{"compound": "NbMoB2", "space_group": "Pmc2_1", "method": "PET-OMat-S (machine-learned potential)", "heat of formation [eV atom⁻¹]": -0.63}
{"compound": "WTiSi", "space_group": "Pmmn", "method": "HSE06", "remark": "doubtful: it includes the strain energy of another functional's geometry", "heat of formation [eV atom⁻¹]": -0.49}
{"compound": "Rb3AlGa2O6", "space_group": "C2/m", "method": "HSE06", "heat of formation [eV atom⁻¹]": -1.80}
{"compound": "TiCu2Ga", "space_group": "Fm-3m", "method": "r2SCAN-L", "heat of formation [eV atom⁻¹]": -0.23}
{"compound": "K2CoO2F", "space_group": "P-3m1", "method": "LDA", "remark": "doubtful: it includes the strain energy of another functional's geometry", "heat of formation [eV atom⁻¹]": -1.86}
{"compound": "LaAl2Si2", "space_group": "P-3m1", "method": "vdW-DF-cx", "heat of formation [eV atom⁻¹]": -0.44}
{"compound": "SrRhCl6", "space_group": "R-3m", "method": "MS0", "heat of formation [eV atom⁻¹]": -1.28}
{"compound": "gadolinium niobate", "space_group": "P2/c", "method": "HSE06", "heat of formation [eV atom⁻¹]": -3.25}
{"compound": "Zr4Al7B", "space_group": "P-6m2", "method": "r2SCAN", "heat of formation [eV atom⁻¹]": -0.41}
{"compound": "CaAg2SiSe2S2", "space_group": "C2", "method": "LDA", "heat of formation [eV atom⁻¹]": -0.79}
{"compound": "ordered Ge0.25Sn0.75", "space_group": "Cmme", "method": "HSE06", "heat of formation [eV atom⁻¹]": 0.13}
{"compound": "Sc4BS3", "space_group": "Cmmm", "method": "r2SCAN", "heat of formation [eV atom⁻¹]": -1.82}
{"compound": "Al6P3AsSb2", "space_group": "P3m1", "method": "r2SCAN", "heat of formation [eV atom⁻¹]": -0.48}
{"compound": "LiCuGa2O4", "space_group": "P-6m2", "method": "MACE-MPA-0 (machine-learned potential)", "heat of formation [eV atom⁻¹]": -1.70}
{"compound": "KLi2LaP2", "space_group": "P-3m1", "method": "r2SCAN", "heat of formation [eV atom⁻¹]": -1.06}
{"compound": "Sc6Ga2N", "space_group": "Fm-3m", "method": "SCAN+rVV10", "heat of formation [eV atom⁻¹]": -0.87}
{"compound": "IrRhZnSn", "space_group": "F-43m", "method": "r2SCAN+rVV10+SOC", "heat of formation [eV atom⁻¹]": -0.35}
{"compound": "MgZn4Se4Te", "space_group": "Cm", "method": "r2SCAN+D3(BJ)-ATM", "remark": "doubtful: it includes the strain energy of another functional's geometry", "heat of formation [eV atom⁻¹]": -0.89}
{"compound": "PtPdSn4", "space_group": "P4/mmm", "method": "r2SCAN", "heat of formation [eV atom⁻¹]": -0.39}
{"compound": "Li2GaAlSe2S2", "space_group": "C2", "method": "r2SCAN", "heat of formation [eV atom⁻¹]": -1.23}
{"compound": "BiSbSSe2", "space_group": "P3m1", "method": "r2SCAN+D3(BJ)", "heat of formation [eV atom⁻¹]": -0.38}
{"compound": "BiAlO3", "space_group": "R-3", "method": "SCAN", "remark": "doubtful: it includes the strain energy of another functional's geometry", "heat of formation [eV atom⁻¹]": -2.26}
{"compound": "SnHgS2", "space_group": "R-3m", "method": "PBEsol", "heat of formation [eV atom⁻¹]": -0.28}
{"compound": "TlMgAlCl6", "space_group": "P312", "method": "HSE06", "heat of formation [eV atom⁻¹]": -1.66}